* melt-quenched amorphous O-Al (40 at.% Al, balance O), carbon replacing oxygen (CO): HSE06 hybrid DFT (remark: this method failed its lab check; a learned potential made the glass) CTL standard deviation across sites, (+2/-1), relative to E_VBM 0.27 eV
* melt-quenched amorphous O-In-Ga-Zn (14.3 at.% In, 14.3 at.% Ga and 14.3 at.% Zn, balance O), carbon interstitial (Cᵢ): HSE06 hybrid DFT (remark: this method failed its lab check; a learned potential made the glass; only 3 of 6 sites gave a value; often metastable) CTL standard deviation across sites, (-1/-2), relative to E_VBM 0.25 eV, CTL standard deviation across sites, (-2/-3), relative to E_VBM 0.64 eV
* melt-quenched amorphous SiN (atomic ratio Si:N = 42.9:57.1), bismuth replacing silicon (BiSi): HSE06 hybrid DFT (remark: this method failed its lab check in oxides; a learned potential made the glass) CTL standard deviation across sites, (+1/0), relative to E_VBM 0.60 eV, CTL standard deviation across sites, (0/-1), relative to E_VBM 0.42 eV, CTL standard deviation across sites, (+1/-1), relative to E_VBM 0.50 eV
* melt-quenched amorphous Si-N-O (40 at.% N and 20 at.% O, balance Si), arsenic replacing silicon (AsSi): HSE06 hybrid DFT (remark: this method failed its lab check in oxides; a learned potential made the glass) CTL standard deviation across sites, (+1/0), relative to E_VBM 0.88 eV, CTL standard deviation across sites, (0/-1), relative to E_VBM 0.57 eV, CTL standard deviation across sites, (+1/-1), relative to E_VBM 0.69 eV